Calculated properties

Compound; Functional; Remark; Result
(2 3 1) APB (R = 1/2[1 -1 1]) in CsCl-type ScAl; LAK + Landauer transport; the same calculation in r2SCAN missed its lab check on pure metals' clean boundaries; "specific resistance 3.19 fΩ m²; mean electron reflection probability 54.4 %; Landauer conductance per area 0.1704 ×10¹⁵ S/m²"
(225) Σ33 symmetric tilt boundary about [1-10] in fcc Cu; PBEsol + Landauer transport; "the same calculation in r2SCAN missed its lab check; may include another fault beside the boundary; may depend on the cell's size"; "specific resistance 0.0869 fΩ m²; mean electron reflection probability 8.98 %"